CdGa4P4Se (R3m); revTPSS; calculated smallest direct gap 1.363 eV
ordered Na0.5Li0.5InSe2 (I-4, tetragonal); PBEsol; mean electron mass 0.21 electron masses
Fe3PbSi2 (P-6m2); AM05 (remark: doubtful: it includes the strain energy of another functional's geometry); energy of formation 0.07 eV per atom
ordered ZnS0.5Se0.5 (P-4m2, tetragonal), +0.8% biaxial strain parallel to (001); Stillinger-Weber (force field); energy relative to the unstrained cell 0.862 meV/atom; mean in-plane stress, positive in tension 0.802 GPa
chalcopyrite CuGaS2 (I-42d, tetragonal); PET-OMAD-S (machine-learned potential); shear modulus (Hill average) 33.96 GPa; Young's modulus (Hill average) 89.67 GPa; elastic constant C11 110.1 GPa; elastic constant C12 69.46 GPa; elastic constant C13 70.02 GPa; elastic constant C33 109.2 GPa
SrAg2SiS3Se (P1, triclinic); LDA; mean electron mass 0.23 electron masses
CsLiSnBr4Cl2 (C2, monoclinic); PBEsol; lowest optical phonon at the zone centre (negative if imaginary) 28.38 cm⁻¹
Cu2Te2S (C2/m, monoclinic), +1.5% biaxial strain parallel to (001); PBEsol; lowest optical phonon at the zone centre (negative if imaginary) 36.30 cm⁻¹
In2S2Se (Immm, orthorhombic), lattice parameters set to Sc2S2Se values; rev-vdW-DF2; lowest optical phonon at the zone centre (negative if imaginary) -67.56 cm⁻¹
Ge3Pb11 (R3m); r2SCAN; density 7.882 g/cm³; mean distance to the nearest neighbour 2.839 Å; lattice constant a 4.701 Å; lattice constant c 82.47 Å; mean distance from the Pb site to its 4 nearest neighbours 2.931 Å
As2S2Se (R-3m, rhombohedral); rev-vdW-DF2; bulk modulus 44 GPa
RbVBr6 (C2/m, monoclinic); PBEsol+DMFT; calculated band gap 0.00 eV
Mg3Pt3Ge (R-3m); PET-MAD-S 1.6 (machine-learned potential); shear modulus (Hill average) 22.63 GPa; Young's modulus (Hill average) 63.51 GPa; elastic constant C11 173.3 GPa; elastic constant C12 102.1 GPa; elastic constant C13 64.61 GPa; elastic constant C33 180.2 GPa
Na8SF6 (R-3, rhombohedral); HSE06; lowest optical phonon at the zone centre (negative if imaginary) 67.99 cm⁻¹
CaIn2PbBr6 (R3, rhombohedral), -1.5% uniaxial deformation along [0001]; r2SCAN+SOC; energy relative to the unstrained cell 0.232 meV/atom; uniaxial stress, positive in tension -0.134 GPa
PCl3 (P63, hexagonal), under 1 GPa pressure; LDA; calculated band gap 3.18 eV
LiGeN (P63mc, hexagonal); r2SCANh; calculated smallest direct gap 3.324 eV
SrAg2PbCl6 (R-3, rhombohedral), under 1.5 GPa pressure; r2SCAN; change in volume -5.780 %
Nb2Si (I4/mcm, tetragonal); PBEsol; volume 16.0 Å³ per atom
Ti3Pt (Pm-3n), at 3 GPa; PBEsol; lowest optical phonon at the zone centre (negative if imaginary) 120.4 cm⁻¹
CoB (Cmcm, orthorhombic); PBEsol; density of states within about 0.2 eV of the Fermi level 0.350 states/eV per atom; mean Fermi velocity 3.229 10⁵ m/s
SrAuSn (P63/mmc, hexagonal); MACE-MPA-0 (machine-learned potential); bulk modulus 39 GPa
La5Te (P4/mmm, tetragonal); HISS; density of states within about 0.2 eV of the Fermi level 0.875 states/eV per atom
ordered Hg0.75Zn0.25Se0.25Te0.75 (Pmm2, orthorhombic), +0.8% biaxial strain parallel to (001); PBEsol; energy relative to the unstrained cell 0.554 meV/atom; mean in-plane stress, positive in tension 0.344 GPa